the reaction ScCl3* + H* → ScCl2* + HCl* on Al/Sc-terminated Al3Sc(111) precovered with 10.3 H per nm² (1.16 nm² cell) was studied in rev-vdW-DF2 (remark: the barrier may be far too high, as the path may not begin at the reactant's lowest pose; the layer rearranges into a higher form than its reference, and a lower one may exist; the saddle is mainly another motion than the bond's breaking), where its Sc–Cl distance in the transition state, breaking bond equals 4.11 Å, its TS Cl···H distance (bond formation) equals 1.31 Å, its magnitude of the TS imaginary frequency with the slab atoms held fixed equals 182 cm^-1, its net Bader charge of the adsorbate at the transition state equals 0.09 e and its zero-point energy correction to the forward activation energy equals 0.00 eV.